[RPBE] Pt/Ru(0001) at −1.5% strain, 400 °C, 3 Pa (remark: counted from water less hydrogen): ΔE(O*) = 2.37 eV